Calculated properties

Compound; Symmetry; Case; Functional; Remark; Result
Gd2NCl3 (110); Pbcn; top layer half a plane of Cl, then Cl, pattern: 2 of 2 that end so; DFT (r2SCAN); -; azimuthally averaged tensile surface stress 0.4 N/m
GaN; -; B_Ga–B_Ga; hybrid DFT (HSE06); -; "transition level ε(1+/0) measured from the VBM 0.91 eV; transition level ε(1+/0) measured down from the CBM 2.29 eV"
SnSiSe3; P21/c; Si_i, under the most favorable growth conditions for the defect; r2SCAN+rVV10 with HSE06 band edges; further charges may be stable; "charge-state +2 formation energy (E_F at the VB maximum) 0.15 eV; charge-state +1 formation energy (E_F at the VB maximum) 1.23 eV; charge-state 0 formation energy (E_F at the VB maximum) 1.89 eV"
zircon-type HfSiO4; -; N_O–V_O; hybrid DFT (HSE06); "the host may rearrange around N_O–v_O(+7); N_O–v_O(+7) may not be converged; N_O(+5) may not be converged; the host may rearrange around N_O(+5)"; E_b (energy cost of separating the pair) for N_O^5+ + V_O^2+ → (N_O-V_O)^7+ -2.10 eV
Ga4AlSb5; R3m; Mg_Ga, Wyckoff position 3a (0, 0, 0.2); hybrid DFT (HSE06); -; "transition level ε(0/1-) measured from the VBM 0.02 eV; transition level ε(0/1-) measured down from the CBM 0.94 eV"
wurtzite-stannite Cu2MgSiSe4; -; Si_Mg; hybrid DFT (HSE06); -; emission FWHM at 300 K for electron capture in charge state +1 0.37 eV
V3GaN (130); Cmcm; top layer Ga, then 3 V; DFT (r2SCAN); -; site-projected magnetic moment of the outermost V atoms 0.88 μB
Ba3V1.8Nb0.2O8; R-3m; randomly substituted solid solution; hybrid DFT (HSE06); -; computed bandgap energy 5.41 eV
Mg2HgCdSe4; I-42m; Cr_Mg; r2SCAN+rVV10 with HSE06 band edges; -; "zero-phonon energy for electron capture at a centre of charge +1 1.00 eV; lattice reorganization energy λ (e⁻ capture, initial q = +1) 0.38 eV; average phonon energy ⟨ħω⟩ for electron trapping at a defect of charge +1 22 meV; lower limit of the Huang-Rhys parameter for electron capture at q = +1 17.2; configuration-coordinate crossing-point barrier for electron capture by the +1 charge state 0.26 eV; luminescence band maximum for radiative capture of an electron by the defect with charge +1 0.62 eV"
Mg6Sn2Ge (001); Immm; top layer half a plane of Mg2Ge, then Mg2Sn, from the bulk band edges; DFT (r2SCAN); -; EA 3.26 eV
SrPdGa3 (110); Cmcm; top layer Ga, then 2 Ga; DFT (r2SCAN); -; azimuthally averaged tensile surface stress 0.7 N/m
LaIr2B2C (110); I4/mmm; top layer half a plane of Ir, then LaB2C; DFT (r2SCAN); -; displacement of surface iridium atoms away from the middle of the slab -0.18 angstrom
Ni2Si; Pnma; (Ni_Si + Si_Ni) defect complex, charge: 0; DFT (r2SCAN); -; swap energy ΔE_swap for two nearby atoms 2.48 eV
Sr5As3H (10-11); P63/mcm; top layer half a plane of Sr2H, then As; r2SCAN+rVV10; -; "displacement of surface hydrogen atoms away from the middle of the slab -0.48 angstrom; displacement of surface strontium atoms away from the middle of the slab -0.50 angstrom"
TaVO4 (100); I41md; top layer O, then TaVO2, from the bulk band edges; r2SCAN+U; -; ionisation energy 6.15 eV
K2Te; Fm-3m; (331) surface, ending in K over Te, from the bulk band edges; hybrid DFT (HSE06); -; ionisation energy 4.51 eV
EuGe2; Cmmm; (111) surface, ending in Ge over Eu; DFT (r2SCAN); -; specific surface energy 0.55 J/m^2
YIrF6; R-3; O_F; r2SCAN with HSE06 band edges; further charges may be stable; "transition level ε(0/1-) measured from the VBM 2.28 eV; transition level ε(0/1-) measured down from the CBM 2.22 eV"
LaFe2P2 (103); I4/mmm; top layer Fe, then P; DFT (r2SCAN); -; work function φ 3.71 eV
GaMo4Te4Se4; F-43m; (100) surface, ending in Te2Se2 over 2 Mo, from the bulk band edges; hybrid DFT (HSE06); -; ionisation energy 5.44 eV
Gd2RuO6; C2/c; -; DFT (r2SCAN); -; "NN Ru–O separation 1.78 angstrom; NN Gd–O separation 2.23 angstrom"
Nb4Ni2N; Fd-3m; isolated Al solute atom; DFT (r2SCAN); it replaces Ni; "solution energy E_sol at solute saturation -0.17 eV; solute misfit volume 3.2 Å³ per solute atom"
AlN; -; Ge_Al–Zr_Al; DFT (r2SCAN); the host may rearrange around Ge_Al–Zr_Al(-2); transition level ε(1-/2-) measured from the VBM 4.71 eV
Gd3GaO6; Cmc21; (Ga_Gd + Gd_Ga) defect complex, charge: 0; DFT (r2SCAN); -; swap energy ΔE_swap for two nearby atoms 2.53 eV